{"formula": "C3H6Cl6Si3", "sg": "No. 2", "case": "at a pressure of 1 GPa", "xc": "DD-RSH-CAM", "computed smallest direct gap [eV]": 8.640}